DFT results

An O atom (bonded to 2 In, 1 Ga and 1 Zn at 1.95 to 2.15 Å) in a-InGaZnO4 (cooling rate 3 K/ps) (sample 4, generated by quenching, no defect introduced) was studied in DFT (r2SCAN) (remark: such values missed their lab check; a learned potential made the glass), where its nuclear quadrupole coupling constant C_Q of ¹⁷O equals 2.19 MHz and its EFG asymmetry parameter η equals 0.40.

A Cl atom (in Cl2Si; bonded to Si; one of 2 alike) of the adsorbed product of the step O-H* + O-SiCl3* → (O)2SiCl2* + HCl (earlier: SiCl4 binds at O-H and loses Cl as HCl) on amorphous SiO2 with 4.1 OH per nm² (coverage 0.69 per nm²) was studied in r2SCAN ΔSCF on r2SCAN+rVV10 geometries (remark: its lab check passed, but had no case like this; one small patch, and a learned potential made the glass; the surface is metastable, as it has a lower form; the product may have lower forms), where its chlorine 2p3/2 ionisation energy referred to the adsorbate-free surface's vacuum level after calibration against a single measured line equals 206.16 eV.